Simulation summary

substitutional Sb on the Ta site in amorphous Ta75Si25, unweighted average over sites by RPBE on r²SCAN geometries (remark: not checked against measurements; a learned potential made the glass; only 2 sites gave a value; sites were chosen for an easy hop of the host's atom) → solute–vacancy binding energy for an adjacent Ta vacancy (positive = attraction) 0.33 eV